Within PBEsol on HSE06 geometries, the Ca-Sn pair (Ca$_{Ga}$–Sn$_{Ga}$) in wurtzite GaN (q = +1, S = 1/2, approximately C1 symmetry) is found to have a net spin on all the Ca atoms of 0.03 electrons, a net spin on all the Ga atoms of 0.00 electrons, a net spin on all the N atoms of 0.97 electrons and a net spin on all the Sn atoms of 0.00 electrons.